First-principles data

crystal & system & theory & maximum Cl-W-N angle [deg] \\
\hline
gaseous WCl5(NEtMe)⁻ & doublet, anion of: pentachloro(ethylmethylamido)tungsten & ωB97X-D3(BJ) & 179 \\